Task: estimate the r2SCAN + SOC result for orthorhombic Ag2HgSiO4 [Fmm2, No. 42] (remark: The undoped crystal's own electrons and holes change the coefficient by 10 μV/K or more up to 10²⁰ per cm³ at 300 K, up to 10²¹ at 600 K and up to 10²¹ at 900 K, and the second set's often at heavier doping and lower temperature too. Those values, of which some even have their sign reversed, hang on the gap, and on giving electrons and holes the same relaxation time. r2SCAN usually makes a gap too narrow. HSE06 gives these bands a gap of 1.09 eV).
Answer: undoped conductivity over relaxation time (c, 300 K) 0.59 ×10¹⁸ per Ω m s, undoped conductivity over relaxation time (c, 600 K) 2.4 ×10¹⁸ per Ω m s and undoped conductivity over relaxation time (c, 900 K) 5.1 ×10¹⁸ per Ω m s

Q: What does r2SCAN + SOC give for NbAs2 [C2/m] (remark: The undoped crystal's own electrons and holes change the coefficient by 10 μV/K or more up to 10²⁰ per cm³ at 300 K, up to 10²¹ at 600 K and up to 10²¹ at 900 K, and the second set's often at heavier doping and lower temperature too. Those values, of which some even have their sign reversed, hang on the overlap, and on giving electrons and holes the same relaxation time. r2SCAN can close a real gap. HSE06 gives these bands no gap)?
A: The undoped conductivity over relaxation time (third, 300 K) is 14 ×10¹⁸ per Ω m s, the undoped conductivity over relaxation time (third, 600 K) is 19 ×10¹⁸ per Ω m s and the undoped conductivity over relaxation time (third, 900 K) is 26 ×10¹⁸ per Ω m s.